Calculated properties

Task: estimate the HSE06 result for the point defect Au(i) in wurtzite gallium mononitride in P63mc (charge +2, spin 1/2, about Cs symmetry, nucleus: Ga with 4 N at 1.88 to 2.22 Å, 1 Au at 2.33 Å and 3 Ga at 2.57 to 2.73 Å, part of the defect, 3.54 Å from the atom with the most spin) (remark: the isotropic part lacks core polarization).
Answer: gallium-69 contact hyperfine constant -6.95 MHz and dipolar hyperfine coupling T(⁶⁹Ga) (A∥ = A_iso + 2T) -1.12 MHz

Q: What does PBEsol on HSE06 geometries give for a technetium atom occupying a gallium lattice site in β-Ga2O3 in C2/m (charge +1, spin 3/2, on the Ga site with 6 O at a mean 2.00 Å, about Cs symmetry, nucleus: Ga with 6 O at 1.91 to 2.13 Å, 3.14 Å from the atom with the most spin, mean of 2 alike) (remark: the isotropic part lacks core polarization)?
A: The gallium-69 contact hyperfine constant is 37.2 MHz and the dipolar hyperfine coupling T(⁶⁹Ga) (A∥ = A_iso + 2T) is 1.16 MHz.

Q: What does r2SCAN on HSE06 geometries give for the point defect Ga(P) in zinc blende gallium monophosphide in F-43m (charge -1, spin 1/2, about Cs symmetry, nucleus: Ga with 4 P at 2.36 Å, 6.01 Å from the atom with the most spin, mean of 2 alike) (remark: the isotropic part lacks core polarization; in a test radical the isotropic part was over 25% off the all-electron value)?
A: The gallium-69 contact hyperfine constant is 48.0 MHz and the dipolar hyperfine coupling T(⁶⁹Ga) (A∥ = A_iso + 2T) is 5.83 MHz.

Task: estimate the HSE06 result for Ag on Ga's site in zinc-blende GaAs in F-43m (charge -1, spin 1/2, about C1 symmetry, nucleus: Ga with 4 As at 2.43 to 2.47 Å, 2.43 Å from the atom with the most spin) (remark: sensitive to the k-mesh; the isotropic part lacks core polarization).
Answer: gallium-69 contact hyperfine constant -34.2 MHz and dipolar hyperfine coupling T(⁶⁹Ga) (A∥ = A_iso + 2T) 2.42 MHz

Q: What does r2SCAN on HSE06 geometries give for Li(Zn)-F(i) in monoclinic indium gallium zinc oxide in P2/m (Ga and Zn ordered in rows, charge -1, spin 1/2, about C1 symmetry, nucleus: Ga with 1 F at 1.87 Å and 5 O at 1.90 to 2.14 Å, 2.14 Å from the atom with the most spin) (remark: the isotropic part lacks core polarization; in a test radical the isotropic part was over 25% off the all-electron value)?
A: The gallium-69 contact hyperfine constant is -42.4 MHz and the dipolar hyperfine coupling T(⁶⁹Ga) (A∥ = A_iso + 2T) is 0.65 MHz.

Task: estimate the DD-PBE0 on HSE06 geometries result for Ga(Ge)-V(Ge) in alpha-germanium (at the measured lattice, charge 0, spin 1/2, about Cs symmetry, nucleus: Ga with 3 Ge at 2.42 to 2.43 Å, part of the defect, 3.98 Å from the atom with the most spin) (remark: sensitive to the k-mesh; the isotropic part lacks core polarization).
Answer: gallium-69 contact hyperfine constant 13.9 MHz and dipolar hyperfine coupling T(⁶⁹Ga) (A∥ = A_iso + 2T) 1.19 MHz